Computed values

| formula | symmetry | system | theory | remark | result |
|---|---|---|---|---|---|
| orthorhombic Sc3CP | Cmcm | - | PET-OMAD-S (machine-learned potential) | - | min. optical phonon freq. at Γ (imag. as negative) 153.0 1/cm |
| tetragonal Li4UO5 | I4/m | +2.25% isotropic strain within the (001) plane | PBEsol | - | min. optical phonon freq. at Γ (imag. as negative) 131.8 1/cm; ε∞ (isotropic average) 4.259; static refractive index n(0) averaged over directions 2.064; refractive index difference ne − no 0.078 |
| KLiTlAs | R3m | - | PBEsol+D3(BJ) | - | min. optical phonon freq. at Γ (imag. as negative) 90.43 1/cm |
| hexagonal Co2Sn3 | P63/mmc | - | PET-OMat-S (machine-learned potential) | - | min. optical phonon freq. at Γ (imag. as negative) 66.75 1/cm |
| tetragonal BeNi2Si | P4/mmm | - | HSE06 | - | min. optical phonon freq. at Γ (imag. as negative) 146.2 1/cm |
| Au2SiSe3 | Cc | - | r2SCAN | - | min. optical phonon freq. at Γ (imag. as negative) 32.57 1/cm |
| rhombohedral AlAuF6 | R-3 | - | SevenNet-l3i5 (machine-learned potential) | - | min. optical phonon freq. at Γ (imag. as negative) -54.21 1/cm |
| tetragonal Ti2SiAsTe2 | P-4m2 | - | BEEF-vdW | - | min. optical phonon freq. at Γ (imag. as negative) 65.29 1/cm |
| SrY4Ag5 | P4/mmm | - | PBEsol | - | min. optical phonon freq. at Γ (imag. as negative) 35.42 1/cm |
| orthorhombic CaCdCu4O6 | Pmm2 | - | MACE-MPA-0 (machine-learned potential) | - | min. optical phonon freq. at Γ (imag. as negative) 63.77 1/cm |
| tetragonal Sr2Pd3MgBi4 | P-4m2 | - | SevenNet-0 (machine-learned potential) | - | min. optical phonon freq. at Γ (imag. as negative) -32.51 1/cm |
| cubic TiCoCuZn | F-43m | - | GAM | doubtful | min. optical phonon freq. at Γ (imag. as negative) 174.5 1/cm |
| Cu3AsTe4 | I-42m | - | PET-OMat-S (machine-learned potential) | - | min. optical phonon freq. at Γ (imag. as negative) 51.39 1/cm |
| NaSc2BiO6 | R3 | - | PBEsol | - | min. optical phonon freq. at Γ (imag. as negative) 142.6 1/cm; ε∞ (isotropic average) 5.079; static refractive index n(0) averaged over directions 2.254 |
| Zn4SnGeO8 | C2/m | - | SevenNet-l3i5+D3(BJ) (machine-learned potential) | - | min. optical phonon freq. at Γ (imag. as negative) 72.01 1/cm |
| rhombohedral Cu5InF8 | R-3m | - | SevenNet-l3i5 (machine-learned potential) | - | min. optical phonon freq. at Γ (imag. as negative) -64.47 1/cm |